First-principles data

strontium tin oxide [Pm3̄m], with the lattice vectors of SrTiO₃ by PET-OMAD-S (machine-learned potential) -> G_VRH 127.2 GPa, VRH-averaged elastic modulus E 329.5 GPa, second-order elastic constant C11 518.2 GPa, second-order elastic constant C12 144.0 GPa, second-order elastic constant C44 97.76 GPa, Voigt-Reuss-Hill Poisson ratio ν_VRH 0.296